DFT results

Crystal	System	Functional	Remark	Electric quadrupole coupling constant C_Q of the O-17 nucleus [MHz]	ηQ
underdense amorphous InGaZnO4 of density 4.75 g/cm³	O atom (bonded to 2 In and 1 Ga at 1.85 to 2.11 Å), defect-free, quenched sample 5	r2SCAN	such values missed their lab check; a learned potential made the glass	5.46	0.36